Simulation summary

* rhodium cluster (n = 4) on a bare IrO₂(110) substrate, lowest-energy structure lying parallel to the surface: r²SCAN+rVV10 (remark: may include a change of the surface itself; the thin slab distorts) shortest intracluster Rh–Rh distance 2.40 Å, shortest interatomic distance to O in the surface 2.07 Å, cluster charge by Bader (QTAIM) partitioning 1.45 e, ms of the cluster (Hirshfeld, net) 4.2 Bohr magnetons, binding energy of the cluster to the surface, relative to the free cluster in the same frozen geometry (positive if bound) 9.97 eV